Simulation summary

We ran HISS on extra O atom at an interstitial site near the amorphous SiO2/amorphous InGaZnO4 interface (amorphous SiO2 layer, 1.8 Å away from interface 1, bonded to 2 silicon atom(s) when the charge is +2 and 2 when it is -2) (remark: one site in one model; a metastable level in HSE06; includes a wider rearrangement of the stack; the defect moves or rebonds away from this site; not converged with the cell's size; an unsure charge correction; its depth differs with its charge; the same calculation in HSE06 missed its lab check) and found that its Et − Ev (+2/+1), a-InGaZnO4 is 1.74 eV.